r2SCAN+rVV10 gives AlN in the layered hexagonal phase constrained flat, with anion-site O at 6.25% and compensating cation vacancies at 2.08% of cation sites (clamped to the wurtzite phase's (0001) plane at +1% biaxial strain, Al47N45O3 cell) an effective coordination number of Al of 3.8, a mean bond length of Al of 1.847 Å, an effective coordination number of N of 3.8, a mean bond length of N of 1.850 Å, an effective coordination number of O of 2.5 and a mean bond length of O of 1.800 Å.